Computed values

InGaZnO4 (space group P2/m), O-Sn pair (O_i–Sn_Ga), row-ordered Ga/Zn, q = 0, S = 1/2, approximately C1 symmetry | DD-PBE0 on HSE06 geometries (remark: this charge is never the stable one) | total gallium spin population: 0.00 electrons | total indium spin population: 0.00 electrons | total oxygen spin population: 1.02 electrons | total tin spin population: 0.00 electrons | total zinc spin population: -0.01 electrons